Relaxed structures from a DFT study of cyclo[CH2CH2CH2CH2CHCH] adsorbed on Al/Ru-terminated RuAl(110)

They can include metastable forms and reference structures, such as a clean host or a free molecule. Learned potentials proposed many of the starting structures, and made any amorphous part.

A slab (Al32C6H10Ru32), relaxed in rev-vdW-DF2 with the first 32 atoms held:
80
Lattice="10.3674 0 0 -3.4558 9.7744 0 0 0 25" pbc="T T F"
Ru 0.864 1.222 6
Al 3.456 1.222 6
Ru 6.048 1.222 6
Al 8.639 1.222 6
Al 0 3.665 6
Ru 2.592 3.665 6
Al 5.184 3.665 6
Ru 7.776 3.665 6
Ru -0.864 6.109 6
Al 1.728 6.109 6
Ru 4.32 6.109 6
Al 6.912 6.109 6
Al -1.728 8.553 6
Ru 0.864 8.553 6
Al 3.456 8.553 6
Ru 6.048 8.553 6
Al 0 0 8.116
Ru 2.592 0 8.116
Al 5.184 0 8.116
Ru 7.776 0 8.116
Ru -0.864 2.444 8.116
Al 1.728 2.444 8.116
Ru 4.32 2.444 8.116
Al 6.912 2.444 8.116
Al -1.728 4.887 8.116
Ru 0.864 4.887 8.116
Al 3.456 4.887 8.116
Ru 6.048 4.887 8.116
Ru -2.592 7.331 8.116
Al 0 7.331 8.116
Ru 2.592 7.331 8.116
Al 5.184 7.331 8.116
Ru 0.864 1.225 10.213
Al 3.462 1.228 10.204
Ru 6.059 1.209 10.219
Al 8.643 1.23 10.215
Al 0.001 3.672 10.234
Ru 2.58 3.667 10.2
Al 5.186 3.651 10.217
Ru 7.774 3.669 10.221
Ru -0.857 6.1 10.201
Ru 4.33 6.101 10.198
Al 6.92 6.116 10.206
Al 3.447 8.522 10.236
Al -1.734 8.55 10.21
Ru 0.87 8.559 10.207
Ru 6.04 8.562 10.205
Al 1.735 6.119 10.25
Ru 2.567 0.045 12.286
Ru 7.757 0.011 12.296
Al 10.346 0.003 12.342
Ru 4.32 2.404 12.302
Ru 9.495 2.444 12.312
Al 1.71 2.49 12.342
Al 3.512 4.853 12.256
Ru 6.084 4.902 12.301
Al 5.142 7.345 12.295
Ru 7.746 7.332 12.299
Al -0.056 7.376 12.26
Al 6.904 2.449 12.357
Al -1.677 4.901 12.358
Ru 0.895 4.938 12.383
Al 1.724 9.717 12.361
Ru 2.566 7.254 12.512
H 1.1 5.366 14.265
C 2.112 5.935 14.291
H 5.108 5.678 14.598
C 1.951 7.329 14.635
H 0.921 7.702 14.715
H 3.286 4.146 14.805
H 4.791 7.935 14.841
C 3.09 5.165 15.188
C 4.421 5.876 15.458
C 4.292 7.399 15.67
C 2.843 7.888 15.724
H 2.817 8.989 15.708
H 2.558 5.024 16.149
H 4.902 5.393 16.323
H 4.819 7.708 16.585
H 2.394 7.583 16.692

A slab (Al32C6H10Ru32), relaxed in rev-vdW-DF2 with the first 32 atoms held:
80
Lattice="10.3674 0 0 -3.4558 9.7744 0 0 0 25" pbc="T T F"
Ru 0.864 1.222 6
Al 3.456 1.222 6
Ru 6.048 1.222 6
Al 8.639 1.222 6
Al 0 3.665 6
Ru 2.592 3.665 6
Al 5.184 3.665 6
Ru 7.776 3.665 6
Ru -0.864 6.109 6
Al 1.728 6.109 6
Ru 4.32 6.109 6
Al 6.912 6.109 6
Al -1.728 8.553 6
Ru 0.864 8.553 6
Al 3.456 8.553 6
Ru 6.048 8.553 6
Al 0 0 8.116
Ru 2.592 0 8.116
Al 5.184 0 8.116
Ru 7.776 0 8.116
Ru -0.864 2.444 8.116
Al 1.728 2.444 8.116
Ru 4.32 2.444 8.116
Al 6.912 2.444 8.116
Al -1.728 4.887 8.116
Ru 0.864 4.887 8.116
Al 3.456 4.887 8.116
Ru 6.048 4.887 8.116
Ru -2.592 7.331 8.116
Al 0 7.331 8.116
Ru 2.592 7.331 8.116
Al 5.184 7.331 8.116
Ru 0.868 1.217 10.211
Al 3.462 1.236 10.204
Ru 6.062 1.212 10.206
Al 8.646 1.236 10.21
Al -0.007 3.657 10.23
Ru 2.575 3.676 10.205
Al 5.174 3.654 10.208
Ru 7.767 3.67 10.211
Ru -0.848 6.096 10.211
Ru 4.329 6.11 10.21
Al 6.923 6.125 10.208
Al -1.74 8.54 10.213
Al 3.429 8.524 10.239
Ru 0.856 8.559 10.208
Ru 6.03 8.567 10.213
Al 1.749 6.132 10.252
Ru 2.583 0.03 12.282
Ru 7.793 0.005 12.279
Ru 4.319 2.43 12.305
Al 6.905 2.432 12.344
Ru 9.489 2.423 12.318
Al 1.715 2.465 12.338
Al -1.711 4.884 12.342
Ru 0.867 4.892 12.323
Al 3.477 4.879 12.281
Ru 6.075 4.875 12.28
Al 5.17 7.318 12.332
Ru 7.769 7.324 12.313
Al -0.006 7.365 12.297
Al -3.449 9.763 12.349
Al 1.737 9.763 12.307
Ru 2.594 7.305 12.531
H 1.09 4.983 14.282
C 1.737 7.113 14.617
C 3.127 7.397 14.729
H 3.546 4.431 14.826
H 1.056 7.957 14.775
H 3.386 8.45 14.881
H 5.048 6.365 14.975
C 1.165 5.785 15.093
H 0.126 5.922 15.43
C 4.063 6.451 15.47
C 3.484 5.061 15.736
C 2.027 5.139 16.183
H 1.635 4.139 16.427
H 4.267 6.932 16.448
H 4.101 4.547 16.49
H 1.951 5.752 17.1

A slab (Al32C6H10Ru32), relaxed in rev-vdW-DF2 with the first 32 atoms held:
80
Lattice="10.3674 0 0 -3.4558 9.7744 0 0 0 25" pbc="T T F"
Ru 0.864 1.222 6
Al 3.456 1.222 6
Ru 6.048 1.222 6
Al 8.639 1.222 6
Al 0 3.665 6
Ru 2.592 3.665 6
Al 5.184 3.665 6
Ru 7.776 3.665 6
Ru -0.864 6.109 6
Al 1.728 6.109 6
Ru 4.32 6.109 6
Al 6.912 6.109 6
Al -1.728 8.553 6
Ru 0.864 8.553 6
Al 3.456 8.553 6
Ru 6.048 8.553 6
Al 0 0 8.116
Ru 2.592 0 8.116
Al 5.184 0 8.116
Ru 7.776 0 8.116
Ru -0.864 2.444 8.116
Al 1.728 2.444 8.116
Ru 4.32 2.444 8.116
Al 6.912 2.444 8.116
Al -1.728 4.887 8.116
Ru 0.864 4.887 8.116
Al 3.456 4.887 8.116
Ru 6.048 4.887 8.116
Ru -2.592 7.331 8.116
Al 0 7.331 8.116
Ru 2.592 7.331 8.116
Al 5.184 7.331 8.116
Ru 0.87 1.216 10.211
Al 3.466 1.236 10.208
Ru 6.066 1.211 10.213
Al 8.649 1.232 10.21
Al -0.005 3.658 10.23
Ru 2.575 3.676 10.211
Al 5.177 3.65 10.212
Ru 7.77 3.667 10.21
Ru -0.85 6.097 10.204
Ru 4.327 6.104 10.209
Al 6.922 6.119 10.204
Al -1.735 8.541 10.207
Al 3.439 8.519 10.239
Ru 0.864 8.561 10.21
Ru 6.035 8.562 10.206
Al 1.741 6.134 10.252
Ru 2.572 0.02 12.281
Ru 7.774 0.017 12.28
Ru 4.316 2.437 12.312
Al 6.9 2.446 12.348
Ru 9.49 2.423 12.316
Al 1.72 2.458 12.343
Al -1.703 4.883 12.337
Ru 0.867 4.891 12.326
Al 3.49 4.893 12.297
Ru 6.078 4.889 12.283
Al -0.015 7.348 12.28
Al 5.17 7.335 12.306
Ru 7.762 7.326 12.303
Al 1.72 9.758 12.333
Al 6.903 9.765 12.344
Ru 2.567 7.325 12.531
H 0.828 5.155 14.274
C 2.663 6.421 14.608
C 2.521 7.831 14.731
H 3.673 6.021 14.757
H -0.432 7.354 14.822
H 3.449 8.393 14.882
H 0.971 9.36 15.006
C 1.57 5.473 15.084
H 2.017 4.527 15.425
C 1.343 8.436 15.485
C 0.185 7.47 15.736
C 0.69 6.098 16.172
H -0.15 5.424 16.405
H -0.492 7.899 16.492
H 1.744 8.755 16.468
H 1.292 6.199 17.094

A slab (Al32C6H10Ru32), relaxed in rev-vdW-DF2 with the first 32 atoms held:
80
Lattice="10.3674 0 0 -3.4558 9.7744 0 0 0 25" pbc="T T F"
Ru 0.864 1.222 6
Al 3.456 1.222 6
Ru 6.048 1.222 6
Al 8.639 1.222 6
Al 0 3.665 6
Ru 2.592 3.665 6
Al 5.184 3.665 6
Ru 7.776 3.665 6
Ru -0.864 6.109 6
Al 1.728 6.109 6
Ru 4.32 6.109 6
Al 6.912 6.109 6
Al -1.728 8.553 6
Ru 0.864 8.553 6
Al 3.456 8.553 6
Ru 6.048 8.553 6
Al 0 0 8.116
Ru 2.592 0 8.116
Al 5.184 0 8.116
Ru 7.776 0 8.116
Ru -0.864 2.444 8.116
Al 1.728 2.444 8.116
Ru 4.32 2.444 8.116
Al 6.912 2.444 8.116
Al -1.728 4.887 8.116
Ru 0.864 4.887 8.116
Al 3.456 4.887 8.116
Ru 6.048 4.887 8.116
Ru -2.592 7.331 8.116
Al 0 7.331 8.116
Ru 2.592 7.331 8.116
Al 5.184 7.331 8.116
Ru 0.865 1.223 10.212
Al 3.46 1.227 10.21
Ru 6.06 1.217 10.207
Al 8.639 1.225 10.228
Al -0.005 3.662 10.213
Ru 2.58 3.669 10.209
Al 5.178 3.657 10.211
Ru 7.773 3.668 10.212
Ru -0.857 6.103 10.206
Al 1.737 6.129 10.235
Ru 4.316 6.103 10.207
Al 6.915 6.116 10.209
Al -1.732 8.548 10.209
Ru 0.866 8.549 10.209
Ru 6.04 8.563 10.2
Al 3.445 8.534 10.258
Ru 2.576 0 12.291
Ru 7.774 0.012 12.332
Al 10.354 0.001 12.334
Al 1.735 2.443 12.348
Ru 4.319 2.446 12.304
Al 6.913 2.436 12.343
Ru -0.854 2.458 12.309
Al -1.717 4.894 12.343
Ru 0.865 4.875 12.29
Al 3.461 4.897 12.318
Ru 6.066 4.875 12.292
Ru -2.585 7.333 12.302
Al 0.009 7.331 12.313
Al 5.196 7.322 12.268
Al 1.709 9.769 12.297
Ru 2.613 7.321 12.532
H 4.371 9.623 14.367
H 4.626 5.557 14.642
C 2.756 8.092 14.632
C 2.715 6.673 14.718
H 1.804 8.605 14.803
H 1.73 6.234 14.907
H 5.786 7.74 14.876
C 3.947 8.892 15.132
C 3.866 5.91 15.373
C 5.103 8.053 15.691
H 3.467 4.997 15.844
H 3.579 9.58 15.916
C 4.591 6.796 16.391
H 5.708 8.678 16.366
H 5.431 6.242 16.839
H 3.904 7.067 17.212

A slab (Al32C6H10Ru32), relaxed in rev-vdW-DF2 with the first 32 atoms held:
80
Lattice="10.3674 0 0 -3.4558 9.7744 0 0 0 25" pbc="T T F"
Ru 0.864 1.222 6
Al 3.456 1.222 6
Ru 6.048 1.222 6
Al 8.639 1.222 6
Al 0 3.665 6
Ru 2.592 3.665 6
Al 5.184 3.665 6
Ru 7.776 3.665 6
Ru -0.864 6.109 6
Al 1.728 6.109 6
Ru 4.32 6.109 6
Al 6.912 6.109 6
Al -1.728 8.553 6
Ru 0.864 8.553 6
Al 3.456 8.553 6
Ru 6.048 8.553 6
Al 0 0 8.116
Ru 2.592 0 8.116
Al 5.184 0 8.116
Ru 7.776 0 8.116
Ru -0.864 2.444 8.116
Al 1.728 2.444 8.116
Ru 4.32 2.444 8.116
Al 6.912 2.444 8.116
Al -1.728 4.887 8.116
Ru 0.864 4.887 8.116
Al 3.456 4.887 8.116
Ru 6.048 4.887 8.116
Ru -2.592 7.331 8.116
Al 0 7.331 8.116
Ru 2.592 7.331 8.116
Al 5.184 7.331 8.116
Ru 0.874 1.219 10.203
Al 3.463 1.23 10.2
Ru 6.05 1.214 10.2
Al 8.641 1.226 10.245
Al -0.01 3.638 10.241
Ru 2.58 3.671 10.214
Al 5.175 3.665 10.211
Ru 7.781 3.667 10.203
Ru -0.852 6.1 10.215
Al 1.732 6.114 10.216
Ru 4.319 6.113 10.215
Al 6.917 6.114 10.203
Al -1.725 8.539 10.21
Ru 0.868 8.555 10.217
Al 3.464 8.565 10.239
Ru 6.039 8.554 10.201
Ru 2.64 0.013 12.283
Ru 4.276 2.438 12.302
Al 1.673 2.452 12.331
Al 6.838 2.493 12.254
Al 8.636 4.835 12.34
Ru 0.849 4.903 12.298
Al 3.437 4.89 12.35
Ru 6.024 4.935 12.287
Ru 2.587 7.334 12.31
Ru 7.782 7.292 12.298
Al 5.168 7.384 12.345
Al -3.389 9.74 12.256
Al 5.247 0.013 12.358
Ru 7.823 0.063 12.397
Al -0.002 7.337 12.353
Ru 9.461 2.365 12.502
H 7.95 0.628 14.313
C 8.993 1.111 14.347
H -2.971 9.685 14.541
C 8.919 2.524 14.633
H 7.907 2.943 14.694
C 9.974 0.227 15.145
H 1.415 2.228 15.232
H -0.142 4.153 15.218
H 6.001 9.063 15.402
C -0.5 3.19 15.621
C 0.671 2.308 16.047
C 0.154 0.916 16.397
H -1.092 3.438 16.524
H 0.949 0.289 16.832
H 1.188 2.77 16.902
H 9.724 1 17.158
